compound & space group & case & method & remark & result \\
\hline
chalcopyrite CdGeAs2 & I-42d & Cd vacancy, in the growth that favours it most & r2SCAN+rVV10 with HSE06 band edges & - & formation energy with Fermi level at valence band top (charge 0) 1.91 eV; formation energy with Fermi level at valence band top (charge -1) 1.93 eV; formation energy with Fermi level at valence band top (charge -2) 1.98 eV \\
B$_2$CS & I$\bar{4}$2d & sulfur vacancy, under the most favorable growth conditions for the defect & r2SCAN with HSE06 band edges & further charges may be stable & formation energy with Fermi level at valence band top (charge +2) 1.49 eV; formation energy with Fermi level at valence band top (charge +1) 1.85 eV; formation energy with Fermi level at valence band top (charge 0) 2.74 eV \\